Computed values

- TiSbSe4 (space group C2/m, No. 12), 2D form, 1L: r2SCAN-L (remark: doubtful: it includes the strain energy of another functional's geometry) ΔHf -0.67 eV/atom
- Au4Cu4Ru (space group I4/mmm, No. 139): DFT (PBEsol) ΔHf 0.15 eV/atom
- HfZn3Ga3 (space group R-3m): DFT (PBEsol) ΔHf -0.19 eV/atom
- TiHf3S2Se6 (space group C2/m, No. 12): r2SCAN+D3(BJ) ΔHf -1.56 eV/atom
- MgPb4S4Se (space group Imm2): DFT (PBEsol) ΔHf -0.68 eV/atom
- Cu4SiGe (space group Imma, No. 74): DFT (PBEsol) ΔHf 0.01 eV/atom
- CrInO2 (space group R-3m, No. 166): DFT (LDA) (remark: doubtful: it includes the strain energy of another functional's geometry) ΔHf -1.75 eV/atom
- Ge2Si3 (space group C2/c): LAK (remark: doubtful: it includes the strain energy of another functional's geometry) ΔHf 0.03 eV/atom
- Chevrel-phase Mo6SrS8: MACE-MPA-0 (machine-learned potential) ΔHf -0.90 eV/atom
- La3Ag2NiSn3 (space group P-62m): SevenNet-l3i5 (machine-learned potential) ΔHf -0.59 eV/atom
- La2RhSe (space group R-3m): r2SCAN+SOC (remark: doubtful: it includes the strain energy of another functional's geometry) ΔHf -1.47 eV/atom
- Sn2ZnCdRb4 (space group C2/m, No. 12): SCAN+rVV10 (remark: doubtful: it includes the strain energy of another functional's geometry) ΔHf -0.25 eV/atom
- Al4NiSc2Si2 (space group I4/mmm, No. 139): DFT (LDA) (remark: doubtful: it includes the strain energy of another functional's geometry) ΔHf -0.62 eV/atom
- Ga2Ti6As (space group P-62m, No. 189): optPBE-vdW ΔHf -0.53 eV/atom
- PbCs4Ge3Sb4 (space group Cm, No. 8): DFT (r2SCAN) ΔHf -0.34 eV/atom
- MgRb2HF3 (space group Immm, No. 71): DFT (LDA) (remark: doubtful: it includes the strain energy of another functional's geometry) ΔHf -2.59 eV/atom
- ZrCaP2 (space group R3m, No. 160): DFT (LDA) (remark: doubtful: it includes the strain energy of another functional's geometry) ΔHf -1.26 eV/atom
- KMo3Te3 (space group P63/m): r2SCAN+SOC ΔHf -0.59 eV/atom
- CaNiIn2 (space group Cmcm): hybrid DFT (HSE06) (remark: doubtful: it includes the strain energy of another functional's geometry) ΔHf -0.43 eV/atom
- GaTeSiAs (space group P3m1, No. 156), 2D form, 1L: rev-vdW-DF2 ΔHf -0.08 eV/atom
- SnAg4 (space group I4/m, No. 87): hybrid DFT (HSE06) (remark: doubtful: it includes the strain energy of another functional's geometry) ΔHf -0.01 eV/atom
- AlRu2Ta3 (space group P4/mmm, No. 123): vdW-DF-C09 (remark: doubtful: it includes the strain energy of another functional's geometry) ΔHf -0.23 eV/atom
- Au4RbCs3O4 (space group Imm2, No. 44): DFT (PBEsol) ΔHf -0.84 eV/atom
- AlAu (space group P4/nmm, No. 129): r2SCAN+SOC ΔHf -0.41 eV/atom; vs experiment: AlAu (phase not stated): formation enthalpy -77.4 kJ/mol (assumed ordered)